DFT results

vdW-DF-cx run on boron nitride (BN) (No. 160) finished: E_f = -1.35 eV atom⁻¹ [experimental value: BN (phase not stated): formation enthalpy = -252.4 kJ/mol, or -1.308 eV/atom (298 K)]
r²SCAN run on Pd3P (Pnma), (110) surface finished: workfunction = 4.99 eV
a learned potential, which relaxed it where DFT didn't run on YAuTe2 (yttrium gold telluride) (No. 12) finished: MLFF-relaxed volume = 31.72 A^3/atom, MLFF formation energy at the MLFF-optimized geometry = -0.873 eV atom⁻¹, ΔE_hull from MLFF-only structural relaxation = 187 meV atom⁻¹
HSE run on Ag2SnTe2 (silver tin telluride) (No. 166) finished: theoretical VBM–CBM gap = 0.65 eV
r2SCAN+rVV10 run on gadolinium copper oxide (Gd2CuO4) (No. 139) finished: total magnetic moment per atom = 0.00 μB per atom
GGA-PBE run on NaNiTiCl7 (sodium nickel titanium chloride) (No. 12) finished: average volume per atom = 32.0 A^3/atom
HSE run on CaSc2TiS6 (C2/m) finished: theoretical minimum direct energy gap = 2.18 eV
GGA-PBE run on sodium metaaluminate (NaAlO2) (No. 33) finished: total magnetic moment per atom = 0.00 μB per atom
r²SCAN run on intermetallic Ta4V5Al3 (No. 38) finished: ρ = 9.63 g/cm³, E_coh per atom = 5.71 eV atom⁻¹, DOS at E_F = 0.97 per eV per atom
r2SCAN+U run on AlCr2WO8 (aluminum chromium tungsten oxide) (No. 44) finished: ρ = 6.18 g/cm³, decomposition energy (negative if stable) = 20 meV atom⁻¹
r2SCAN+U run on Sr5Co2Fe2O11 (strontium cobalt iron oxide) (No. 71) finished: ρ = 5.25 g/cm³
r2SCAN+rVV10 run on Cs2NaP (cesium sodium phosphide) (No. 160) finished: E_f = -0.37 eV atom⁻¹
r²SCAN run on FePtGe2 (Pmn21) finished: theoretical VBM–CBM gap = 0.00 eV
GGA-PBE run on LiRh (P-6m2) finished: E_f = -0.18 eV atom⁻¹
r²SCAN run on WNiSi (tungsten nickel silicide) (No. 189) finished: ρ = 11.91 g/cm³, E_coh per atom = 6.07 eV atom⁻¹, DOS at E_F = 0.71 per eV per atom
r2SCAN+rVV10 run on intermetallic SrGa3 (No. 63) finished: total magnetic moment per atom = 0.00 μB per atom